Calculated properties

1. freestanding (010)-oriented ZrO2 thin film 6 cation layers thick, cut from the ferroelectric orthorhombic Pca2_1 phase, polar along c, each face carrying 3 H2O per 27 Å² surface cell: r2SCAN+rVV10 (remark: not checked against measurements; some molecules are loosely bound and turn easily; sensitive to the arrangement of H; the k-mesh can miss a band edge) ionisation energy (mean of both faces) 6.42 eV, electron affinity (mean of both faces) 1.94 eV, calculated band gap (counting any surface states) 4.48 eV
2. freestanding (001)-oriented Hf0.5Zr0.5O2 thin film 6 cation layers thick, cut from the ferroelectric orthorhombic Pca2_1 phase, polar c axis, alternating Hf and Zr planes, 1×2 supercell, 3 F⁻ adsorbed on the positive surface and 3 O replaced by F on the negative surface per 53 Å² cell: one-shot HSE06 on r2SCAN+rVV10 orbitals and geometries (remark: this method missed its lab check; it may have no barrier to the lower form; only metastable; the k-mesh can miss a band edge) ionisation energy (from the bulk band edge, polarization's positive face) 8.43 eV, ionisation energy (from the bulk band edge, polarization's negative face) 8.58 eV
3. a free-standing (010) film of 6 cation layers cut from monoclinic (P21/c) HfO2, with 2 HF taken up on each face per 26 Å² cell: HSE06 on r2SCAN+rVV10 geometries (remark: this method missed its lab check; sensitive to the arrangement of H; the k-mesh can miss a band edge) ionisation energy (from the bulk band edge, mean of both faces) 8.34 eV
4. a free-standing (100) film of 2 cation layers cut from body-centred tetragonal (P42/mnm) GaN, indexed on a 5.5 × 5.5 × 3.2 Å cell, bare: r2SCAN+rVV10 (remark: the same calculation in HSE06 missed its lab check; the k-mesh can miss a band edge) ionisation energy (from the bulk band edge, mean of both faces) 5.69 eV